Computed values

clean Co(0001), surface Co atom (bonded to 9 Co, and to F of the adsorbate; 0.2 Å above the adsorbate-free surface's top heavy atom; one of 2 alike) beside intact adsorbed HfF4, coverage = 1.19/nm2 by PBEsol ΔSCF on r²SCAN+rVV10 geometries (remark: its lab check passed, but had no case like this; about the mean of a spin-split line) -> binding energy offset of the cobalt 2p3/2 photoemission peak from the substrate's own peak -0.13 eV